Computed values

With DFT (PBEsol), we obtain for Na2NiVF7 (Imma) (remark: not the ground state) a theoretical gap between filled and empty levels of 0.000 eV. With SOGGA, we obtain for Zr2TiS2Se4 (P3m1) a theoretical gap between filled and empty levels of 0.000 eV. With HSE06+D3(BJ), we obtain for Te_{Se} (site 1 of 7) in ZrSn3SSe7 (#1) (substituted fraction x = 1/14) a theoretical gap between filled and empty levels of 0.000 eV. Calculations on Mg substituting for Sn (next to 2 Si and 2 Sn) in Sn4Ge3Si5 (Pm) (1 in 8) with WC yield a theoretical gap between filled and empty levels of 0.000 eV.